Q: What does HISS give for a Hf interstitial (Hf_{i}) in monoclinic HfO2 (P21/c, monoclinic) (N↑ − N↓ equivalent to 1 μB at q = +3 and 0 μB at q = +2)?
A: The mass-weighted atomic displacement between the relaxed +3 and +2 charge states is 3.14 amu^½ Å and the maximum atomic displacement between charge states +3 and +2 is 0.16 Å.